the Nb impurity in the bcc-Mo Σ3(110) twist GB (1 solute atom per 0.84 nm²) was studied in RPBE (remark: the same calculation in r2SCAN missed its lab check), where its segregation energy from a substitutional site in bulk Mo (negative if bound) (most stable site) equals 0.05 eV.